| compound | system | functional | remark | result |
|---|---|---|---|---|
| Si vacancy near the SiO2/Si(001) interface (model 3) | at a depth of 4.9 Å in the Si from interface 1, site bound to 4 Si, Fermi energy at the Si valence band edge, Si as reference state | hybrid DFT (HSE06) | one site in one model; not checked against measurements | formation energy, charge state +2 3.83 eV; formation energy, charge state +1 3.59 eV; formation energy, charge state -2 5.19 eV |
| PF2O_ads on rhodium (100) | - | RPBE//rev-vdW-DF2 | the same calculation in rev-vdW-DF2 missed its lab check | reaction energy of formation from gaseous H2O, PH3, HF and H2 -1.94 eV |
| Ga_Si substitutional defect near the SiO2/GaN interface, polar-face model | 2.0 Å into the amorphous SiO2 from interface 2, the N face, (000-1), of GaN against SiO2, at a site bonded to 1 N + 3 O, Fermi level at the VBM of GaN, against α-Ga and Si | hybrid DFT (HSE06) | one site in one model; a hybrid's energy for a metal is a doubtful reference; not checked against measurements | formation energy, charge state +1 3.71 eV; formation energy, charge state 0 4.15 eV; formation energy, charge state -1 5.29 eV |
| CH3NH on Al/Ru-terminated RuAl(110) | - | RPBE//rev-vdW-DF2 | the same calculation in rev-vdW-DF2 missed its lab check | formation energy referenced to gas-phase CH4, NH3 and H2 1.05 eV |
| Al vacancy near the Si3N4/polar-Al0.25Ga0.75N interfaces | 3.2 Å into the Al0.25Ga0.75N from interface 1, the metal face, (0001), of Al0.25Ga0.75N against Si3N4, at a site bonded to 4 N, Fermi level at the VBM of Al0.25Ga0.75N, against fcc Al | hybrid DFT (HSE06) | one site in one model; a hybrid's energy for a metal is a doubtful reference; not checked against measurements | formation energy, charge state 0 9.35 eV |
| CH2CHCH adsorbed on Al/Cu-terminated η2-CuAl (001) (b < c < a axis convention) | - | optB88-vdW//rev-vdW-DF2 | the same calculation in rev-vdW-DF2 missed its lab check | formation energy (reference species: CH4(g), H2(g)) 2.49 eV |
| interstitial O in amorphous In2O3 | at a site where it rests at charge 0 as a peroxide ion, with O bonded to In at 2.16 Å, In at 2.22 Å, and O bonded to In at 2.11 Å, In at 2.33 Å, In at 2.53 Å, Fermi level at the conduction band minimum, against ½O2 | HSE06 (relaxed in HSE06) | a learned potential made the glass; not checked against measurements, and a related check on crystals missed; one site in one model | formation energy of the defect in the -1 charge state 0.41 eV; formation energy of the defect in the -2 charge state -0.60 eV |
| near-interfacial Ge_i defect in a heterostructure of HfO2/SiO2 on Si0.75Ge0.25(001) epitaxially strained to Si | 0.3 Å into the Si0.75Ge0.25 from interface 4, the lower (001) face of Si0.75Ge0.25 against SiO2, bonded to 3 Ge + 2 Si at charge +2, bonded to 1 Ge + 1 H + 1 Si at charge -1, Fermi level at the VBM of Si0.75Ge0.25, against Ge | DFT (r2SCAN) | one site in one model; the defect moves or rebonds away from this site; not checked against measurements | formation energy, charge state 0 2.00 eV; formation energy, charge state -1 3.10 eV |
| CH3CCH2 adsorbed on the (100) facet of NiAl with Al as the terminating layer | - | RPBE//rev-vdW-DF2 | the same calculation in rev-vdW-DF2 missed its lab check | formation energy (reference species: CH4(g), H2(g)) 2.71 eV |
| near-interface V_Al in a pseudomorphic Al0.25Ga0.75N/GaN(0001) heterostructure | 3.5 Å into the Al0.25Ga0.75N from interface 2, the N face, (000-1), of GaN against Al0.25Ga0.75N, at a site bonded to 4 N, Fermi level at the VBM of GaN, against fcc Al | DFT (r2SCAN) | one site in one model; a broken-symmetry spin state; not checked against measurements | formation energy, charge state +1 9.37 eV |
| Ru(cyclo[CH2CHCHCHCHCH]) adsorbed on Ru(10-15) precovered with 13.3 O per nm² | 1.35 nm² cell | optB88-vdW//rev-vdW-DF2 | the same calculation in rev-vdW-DF2 missed its lab check on clean surfaces; the search may have missed a lower arrangement of the layer | formation energy referenced to solid Ru and gas-phase CH4 and H2 5.68 eV |
| CCHCC(O)CH2CH2CC_ads on iridium (100) | - | optB88-vdW//rev-vdW-DF2 | the same calculation in rev-vdW-DF2 missed its lab check | formation energy referenced to gas-phase CH4, H2O and H2 7.61 eV |
| Si vacancy near the interface of SiO2 on the (1-100) face of 4H-SiC | 1.1 Å into the 4H-SiC from interface 2, at a site bonded to 3 C + 1 O, Fermi level at the VBM of 4H-SiC, against Si | hybrid DFT (HSE06) | one site in one model; the defect moves or rebonds away from this site; not checked against measurements | formation energy, charge state +2 4.58 eV; formation energy, charge state +1 5.94 eV; formation energy, charge state 0 7.74 eV |
| SiH3SiH2SiH2 adsorbed on the Cl-precovered (6.9 nm⁻²), Ni/Si-terminated NiSi(111) surface | slab area 1.16 × 10⁻¹⁴ cm² per cell | RPBE//rev-vdW-DF2 | the same calculation in rev-vdW-DF2 missed its lab check on clean surfaces | formation energy (reference species: SiH4(g), H2(g)) 0.65 eV; ΔE_ads relative to the clean surface (positive = weaker adsorption) 0.77 eV |
| interstitial O near the interface of HfO2 on Si(001) | 0.6 Å into the Si from interface 2, the lower (001) face of Si against HfO2, bonded to 2 Si at charge +2, bonded to 2 Si at charge 0, Fermi level at the VBM of Si, against O2 molecules | HISS | one site in one model; not checked against measurements | formation energy, charge state +2 -5.37 eV; formation energy, charge state +1 -4.13 eV; formation energy, charge state 0 -4.25 eV |
| OH adsorbed on Si-terminated PtSi(011) (axes b < a < c) precovered with 7.6 O per nm² | slab area 1.58 × 10⁻¹⁴ cm² per cell | RPBE//rev-vdW-DF2 | the same calculation in rev-vdW-DF2 missed its lab check on clean surfaces; the surface itself rearranges; the layer rearranges into a lower form than its reference; may include a further rebuilding of the surface | formation energy (reference species: H2O(g), H2(g)) -0.69 eV; ΔE_ads relative to the clean surface (positive = weaker adsorption) 0.52 eV |
| N_O substitutional defect near the SiO2/Al0.25Ga0.75N interface, polar-face model | 5.5 Å into the amorphous SiO2 from interface 2, the N face, (000-1), of Al0.25Ga0.75N against SiO2, at a site bonded to 2 Si, Fermi level at the VBM of Al0.25Ga0.75N, against N2 molecules and O2 molecules | HISS | one site in one model; not checked against measurements | formation energy, charge state +1 2.73 eV; formation energy, charge state 0 5.54 eV |
| Sc(cyclo[CCHCHCHCH])CpCl adsorbed on Sc/Si-terminated ScSi(010) (axes c < a < b) | - | rev-vdW-DF2 | this method missed its lab check | E_form using solid Sc and CH4, HCl and H2 gases as references 5.01 eV |
| H interstitial near where Al2O3 meets the (0001) face of Al0.25Ga0.75N | interface 1: Ga-polar Al0.25Ga0.75N (0001) vs. amorphous Al2O3, site 4.8 Å inside the Al2O3, bonded to 1 O when charged +1, to 1 Al when charged -1, Fermi level at the Al0.25Ga0.75N valence-band top, with respect to H2 molecules | HISS | one site in one model; the H stays a proton, with its electrons on the stack's own atoms; not checked against measurements | formation energy, charge state 0 2.01 eV |
| SiHCl2 adsorbed on Si-terminated tetragonal WSi2(112) precovered with 12.9 O per nm² | 1.24 nm² cell | rev-vdW-DF2 | this method missed its lab check on clean surfaces; the surface itself rearranges; may include a further rebuilding of the surface | formation energy referenced to gas-phase HCl, SiH4 and H2 -1.98 eV |
| additional H adatom on Al/Rh-terminated RhAl(110) already covered with 13.8 H per nm² | slab area 1.01 × 10⁻¹⁴ cm² per cell | optB88-vdW//rev-vdW-DF2 | the same calculation in rev-vdW-DF2 missed its lab check on clean surfaces | formation energy E_f with respect to gaseous H2 0.01 eV; ΔE_ads relative to the clean surface (positive = weaker adsorption) 0.44 eV |
| near-interface V_Al in a pseudomorphic Al0.5Ga0.5N/GaN(0001) heterostructure | 6.0 Å into the Al0.5Ga0.5N from interface 2, the N face, (000-1), of GaN against Al0.5Ga0.5N, at a site bonded to 4 N, Fermi level at the VBM of GaN, against fcc Al | hybrid DFT (HSE06) | one site in one model; a hybrid's energy for a metal is a doubtful reference; not checked against measurements | formation energy, charge state 0 9.68 eV; formation energy, charge state -1 10.88 eV; formation energy, charge state -2 12.51 eV; formation energy, charge state -3 14.41 eV |
| interstitial O near the interface of amorphous HfO2 on amorphous In2O3 | 2.9 Å into the amorphous In2O3 from interface 2, bonded to 1 Hf + 2 In at charge +1, bonded to 4 In at charge -2, Fermi level at the VBM of amorphous In2O3, against O2 molecules | DFT (r2SCAN) | one site in one model; not converged with the cell's size; not checked against measurements | formation energy, charge state -2 3.10 eV |
| Ni(CH2CHCH2)Cp adsorbed on Si-terminated NiSi2(111) precovered with 15.6 Ni per nm² | slab area 1.15 × 10⁻¹⁴ cm² per cell | r2SCAN+rVV10//rev-vdW-DF2 | the same calculation in rev-vdW-DF2 missed its lab check on clean surfaces | formation energy against Ni(CH2CHCH2)Cp(g) -2.82 eV |